VLiI$_3$ [R$\bar{3}$, #148] was studied in r²SCAN+rVV10, where its volume equals 29.8 Å³ per atom.
NbBaNaO$_4$ [P$\bar{3}$m1, #164] was studied in DFT (PBE), where its density equals 4.26 g/cm³, its energy above competing phases equals 101 meV/atom and its cohesive energy equals 5.76 eV/atom.
Within r²SCAN+rVV10, CaF2-type NiSi$_2$ is found to have a shear modulus of 58 GPa and a Young's modulus of 156 GPa.
Within DFT (r2SCAN), RbP3O8 [C2] is found to have a density of 2.25 g/cm³, an energy above competing phases of 5 meV/atom and a cohesive energy of 5.05 eV/atom.